crystal; case; method; remark; result
Ta_Sc substitution at the Σ5 (310)[001] STGB in Cu3Au-type Al3Sc; boundary loaded with 0.95 solute atoms per nm²; PBEsol; not checked against measurements; segregation energy from the same sort of site in bulk Al3Sc (negative if bound) at the most stable site -0.46 eV
Hf(CpH)(NH2)Cp adsorbed on Hf/N-terminated HfN(100); -; rev-vdW-DF2; this method missed its lab check; formation energy referenced to solid Hf and gas-phase CH4, NH3 and H2 7.33 eV